DFT results

Within r2SCAN+rVV10, a neutral In-site vacancy (V_{In}) in defect chalcopyrite mercury indium selenide (In-rich) is found to have a defect formation enthalpy ΔHf of 3.63 eV.